With HSE06, we obtain for a pair made of substitutional sulfur and substitutional boron in elemental silicon-I (charge 0, spin 1/2, about C3v symmetry, nucleus: Si with 4 Si at 2.35 to 2.38 Å, 3.79 Å from the atom with the most spin, mean of 6 alike) (remark: probably depends on the cell's size; the isotropic part lacks core polarization) a ²⁹Si isotropic hf coupling (A_xx + A_yy + A_zz)/3 of -9.50 MHz and an anisotropic ²⁹Si hyperfine constant b (A∥ = a + 2b) of -0.97 MHz.
With PBEsol on HSE06 geometries, we obtain for interstitial Fe in 4H-SiC (P63mc) (4H polytype, charge +1, spin 3/2, about C3v symmetry, nucleus: Si with 4 C at 1.86 to 1.88 Å, 3.93 Å from the atom with the most spin, mean of 3 alike) (remark: the isotropic part lacks core polarization) a ²⁹Si isotropic hf coupling (A_xx + A_yy + A_zz)/3 of -11.6 MHz and an anisotropic ²⁹Si hyperfine constant b (A∥ = a + 2b) of -1.45 MHz.
Calculations on interstitial Ta in β-Si3N4 (P63/m) (charge 0, spin 1/2, about S6 symmetry, nucleus: Si with 4 N at 1.73 to 1.74 Å, 5.36 Å from the atom with the most spin, mean of 6 alike) with PBEsol on HSE06 geometries (remark: the isotropic part lacks core polarization) yield a ²⁹Si isotropic hf coupling (A_xx + A_yy + A_zz)/3 of -0.75 MHz and an anisotropic ²⁹Si hyperfine constant b (A∥ = a + 2b) of -0.09 MHz.
Calculations on a pair made of an interstitial hydrogen atom and a carbon substitutional on silicon in quartz (silicon(IV) oxide) (P3_221, #154) (charge 0, spin 1/2, about C1 symmetry, nucleus: Si with 4 O at 1.60 to 1.65 Å, 2.67 Å from the atom with the most spin) with PBEsol on HSE06 geometries (remark: this charge is never the stable one; the isotropic part lacks core polarization) yield a ²⁹Si isotropic hf coupling (A_xx + A_yy + A_zz)/3 of -16.5 MHz and an anisotropic ²⁹Si hyperfine constant b (A∥ = a + 2b) of -2.01 MHz.
With DD-PBE0 on HSE06 geometries, we obtain for an aluminum substitutional on silicon in disilicon dinitride oxide (Cmc2_1, #36) (charge 0, spin 1/2, about C1 symmetry, nucleus: Si with 1 O at 1.61 Å and 3 N at 1.71 to 1.76 Å, 1.76 Å from the atom with the most spin, mean of 2 alike) (remark: the isotropic part lacks core polarization) a ²⁹Si isotropic hf coupling (A_xx + A_yy + A_zz)/3 of 27.3 MHz and an anisotropic ²⁹Si hyperfine constant b (A∥ = a + 2b) of 0.22 MHz.